DFT results

YLuNi2In4 (Amm2) / r²SCAN / mean distance from Lu to its 13 nearest neighbours 3.226 Å